Simulation summary

## lutetium silver telluride LuAgTe2 [P-421m], (100) surface plane, d_slab = 6.9 Å
r²SCAN results
calculated bandgap: 1.83 eV

## copper niobium antimonide CuNb2Sb3 [P-4m2]
optB86b-vdW results
electronic density of states near the Fermi level (within about 0.4 eV): 0.600 states/eV per atom

## Pb3ZnSTe3 [Amm2]
PBEsol results
V/N: 30.9 Å3/atom

## InAl2GaMg2O8 [Cm]
RS-DDH results
strong-absorption onset (α = 10 μm⁻¹): 6.512 eV
power reflection coefficient at 589 nm: 6.763 %
refractive index n (λ = 589 nm): 1.703
extinction coefficient k at 589 nm: 0.000
refractive index n (λ = 193 nm): 1.950
extinction coefficient k at 193 nm: 0.140

## Sc6ZnSe5 [C2/m]
PET-OMat-S (machine-learned potential) results
Voigt–Reuss–Hill shear modulus: 41.84 GPa
VRH Young's modulus: 105.3 GPa
νH: 0.258
polycrystalline longitudinal elastic wave velocity vl: 5.125 km/s
isotropic aggregate VS: 2.926 km/s
Debye temperature (elastic): 352.7 K

## Sr3Ga2Al2 intermetallic [C2/m], Zn_Al defect, 1 in every 8 substituted
HSE06 results
energy of substitution: 0.27 eV

## AuAg4 [I4/mmm], (101) surface, 8.5 Å film
r²SCAN results
average nearest-neighbor distance ⟨dNN⟩: 2.819 angstrom
vertical distance between the film's topmost and bottommost nuclei: 7.744 angstrom
minimum interatomic distance: 2.786 angstrom

## B2 AlNi [Pm-3m], In_Ni defect, 1 in every 16 substituted
r²SCAN results
length of lattice vector a: 2.897 angstrom
average distance from the impurity site to the 8 nearest atoms: 2.665 angstrom
volume change per atom: 3.663 %

## titanium tantalum carbide Ti2Ta2C3 [P-1], Sn_Ta defect, 1 in every 8 substituted
SevenNet-l3i5 (machine-learned potential) results
energy of substitution: 3.71 eV

## palladium silicide Pd2Si [P31m], As_Si defect (site 2 of 2), 1 in every 9 substituted
r²SCAN results
energy of substitution: 0.61 eV

## LuPb2 intermetallic [I4/mmm], (100) surface plane, d_slab = 5.8 Å
MS0 results
WF: 3.15 eV

## Hf2ZrSe2Te4 [P3m1], As substituting for Se (next to 3 Zr), 1 in 8
r2SCAN+D3(BJ) results
length of lattice vector a: 3.896 angstrom
c lattice constant: 19.74 angstrom
average distance from the impurity site to the 3 nearest atoms: 2.636 angstrom
volume change per atom: -0.676 %